Simulation summary

Formula  Space group  Theory  Remark  Result
Sc2AsSe  P63/mmc, #194  r2SCAN  -  mean imaginary dielectric constant ε₂ due to interband transitions at wavelengths of 800 to 2500 nm 8.5
Mo3W2Nb  Cmmm, #65  r2SCAN  -  interband imaginary permittivity ε″ at 0.5 eV 38; interband imaginary permittivity ε″ at 0.75 eV 24; interband imaginary permittivity ε″ at 1 eV 28; interband imaginary permittivity ε″ at 1.25 eV 31; interband imaginary permittivity ε″ at 1.5 eV 32; interband imaginary permittivity ε″ at 2 eV 28
Pd15Mg4Ca  P4/mmm, #123  r2SCAN  -  atomic volume 15.6 Å3/atom
NaK3Rb2Br6  C2/m, #12  r2SCAN+rVV10  -  conduction-band density-of-states effective mass 0.38 mₑ; effective density of states in the conduction band at room temperature 5.8e+18 per cm³; E_CB2 − E_CB1 1.97 eV; effective mass (holes) 3.6 mₑ; hole density-of-states effective mass 4.5 mₑ; VB effective density of states at room temperature 2.4e+20 per cm³
Tutton salt Tl2Zn(SO4)2·6H2O  -  r2SCAN  -  conduction-band density-of-states effective mass 1.0 mₑ; effective density of states in the conduction band at room temperature 2.7e+19 per cm³; E_CB2 − E_CB1 0.08 eV; effective mass (holes) 7.6 mₑ; hole density-of-states effective mass 7.8 mₑ; VB effective density of states at room temperature 5.5e+20 per cm³
PaPtK2O6  Fm-3m, #225  r2SCAN  -  calculated E_g 0.00 eV
Co2HfB2  I4/mmm, #139  r2SCAN  -  worst-axis resistivity scaling figure of merit ρ_0 × λ 12.7 ×10⁻¹⁶ Ω m²
RbNiH3  P63/mmc  r2SCAN  -  principal EFG component V_zz at the Rb site 4.69 ×10²¹ V/m²; asymmetry parameter η of the Rb EFG tensor 0.03; Rb quadrupolar coupling constant C_Q (absolute value) 15.1 MHz; highest nuclear quadrupole resonance frequency of rubidium 7.57 MHz; principal EFG component V_zz at the Ni site -2.63 ×10²¹ V/m²; asymmetry parameter η of the Ni EFG tensor 0.00
HfMgN2  Pnma, #62  r2SCAN  -  valence-band separation E_v1 − E_v2 0.67 eV
In3AuPt2Sc3  P-62m, #189  r2SCAN  -  Drude plasma energy ħΩ_p 3.72 eV; rms Fermi velocity ⟨v_F²⟩^(1/2) 5.17 ×10⁵ m/s; product of electrical resistivity ρ and carrier mean free path λ 20.1 ×10⁻¹⁶ Ω m²; min. plasma freq. 2.30 eV; largest principal plasma frequency 5.57 eV; ρλ product along the best axis 10.1 ×10⁻¹⁶ Ω m²
Sc5SiTe5  C2/m, #12  r2SCAN+rVV10  -  modulus of rigidity (G) 40.1 GPa; modulus of elasticity 98.5 GPa; Poisson's coefficient ν 0.23; crystal density 5.14 g/cm^3; bulk modulus 60.0 GPa; A_U 0.55
In2Y5O2  Imma, #74  r2SCAN  -  d_NN(Y–O) 2.20 Å; d_NN(Y–In) 3.12 Å
Ga2Fe3  R-3m, #166  r2SCAN  -  hyperbolic bandwidth 0.00 eV; mean imaginary dielectric constant ε₂ due to interband transitions at wavelengths of 800 to 2500 nm 35
La2RaH8  Immm, #71  r2SCAN + SOC  -  valence-band spin splitting Δ_v 0.00 meV; valence-band spin-splitting constant 0.00 eV Å; conduction band spin-splitting energy 0.00 meV; spin-splitting coefficient α_CB 0.00 eV Å
FeTlI3  Pnma, #62  HSE06  -  calculated minimum direct energy gap 3.10 eV; calculated energy gap including spin-orbit interaction 2.52 eV
KLuSe2O8  R-3, #148  r2SCAN  -  average K Bader charge 0.91 e; average Lu Bader charge 2.33 e; average Se Bader charge 3.00 e; average O Bader charge -1.15 e
TaRh  P4/mmm  r2SCAN  metallic, and in good metals electrons carry most of the heat  electronic thermal conductivity at room temperature from the Wiedemann–Franz law (PBEsol) 59 W/m-K; K/μ 2.91; v_l 4.98 km s⁻¹; transverse elastic wave velocity v_t 2.42 km s⁻¹; mean sound velocity v_m 2.72 km s⁻¹; Debye temperature 324 K; lower limit of lattice thermal conductivity 0.88 W/m-K
Zn3CoNb2  P63/mmc, #194  r2SCAN  -  magnetic moment 0.00 μB/atom
AuCuIrMg3Y3  P-6, #174  r2SCAN  -  ε′(633 nm) -7.1; imaginary permittivity ε″ at 633 nm 19
NiSbF  Pmn21, #31  r2SCAN  -  orbital-resolved DOS at E_F for Ni 3d (eV⁻¹ per Ni atom) 0.31; orbital-resolved DOS at E_F for Sb 5s (eV⁻¹ per Sb atom) 0.031; orbital-resolved DOS at E_F for Sb 5p (eV⁻¹ per Sb atom) 0.26; orbital-resolved DOS at E_F for F 2p (eV⁻¹ per F atom) 0.021
InAu4Sc  Cmmm, #65  r2SCAN  -  spectral reflectance R(λ) at 450 nm 57 %; spectral reflectance R(λ) at 550 nm 56 %; spectral reflectance R(λ) at 633 nm 52 %; spectral reflectance R(λ) at 650 nm 52 %
AlNiAu2  P4/mmm, #123  r2SCAN  -  principal EFG component V_zz at the Ni site -1.80 ×10²¹ V/m²; asymmetry parameter η of the Ni EFG tensor 0.00; Ni quadrupolar coupling constant C_Q (absolute value) 7.06 MHz; highest nuclear quadrupole resonance frequency of nickel 3.53 MHz; principal EFG component V_zz at the Al site 0.67 ×10²¹ V/m²; asymmetry parameter η of the Al EFG tensor 0.00
La2Ir4GaGe3  P-4m2  r2SCAN  -  unscreened plasma energy of the conduction electrons 3.73 eV; lowest bare plasma energy over all polarisations 2.51 eV; energy of the lowest plasmon mode 15.91 eV; solar absorptivity of the opaque material 45 %; T_lum (film thickness 10 nm) 27 %; hyperbolic bandwidth 0.00 eV
Ir4Pu3P4  Immm, #71  r2SCAN  -  net spin magnetic moment including spin–orbit interaction 5.03 μB per formula unit
GaF3·3H2O  R3m, #160  r2SCAN+rVV10  -  ab-plane hole mass 17 mₑ; effective hole mass along the crystallographic c axis 2.6 mₑ
Ca2BaSi2  P21/m, #11  r2SCAN  -  calculated E_g 0.00 eV
CeMg5Ru2  P42/ncm  r2SCAN  -  worst-axis resistivity scaling figure of merit ρ_0 × λ 78.6 ×10⁻¹⁶ Ω m²
Ga4GeSb2Se  I-42m, #121  r2SCAN+rVV10  -  ab-plane hole mass 0.32 mₑ; effective hole mass along the crystallographic c axis 0.39 mₑ
K2NaPuF6  P21/c  r2SCAN  -  magnitude of the Pu spin magnetic moment with spin-orbit coupling 4.22 Bohr magnetons; net spin magnetic moment including spin–orbit interaction 4.86 μB per formula unit
ordered Mg0.5Zn2.5Rh2  C2/m, #12  r2SCAN  -  principal EFG component V_zz at the Mg site 0.79 ×10²¹ V/m²; asymmetry parameter η of the Mg EFG tensor 0.39; Mg quadrupolar coupling constant C_Q (absolute value) 3.80 MHz; highest nuclear quadrupole resonance frequency of magnesium 1.11 MHz
CuNiBaSi  P-6m2, #187  r2SCAN  -  modulus of rigidity (G) 29.7 GPa; modulus of elasticity 78.3 GPa; Poisson's coefficient ν 0.32; crystal density 5.84 g/cm^3; bulk modulus 71.0 GPa; A_U 3.2
C6H16CdN2O11  C2/c, #15  r2SCAN + SOC  -  bandgap (r2SCAN, SOC included) 4.08 eV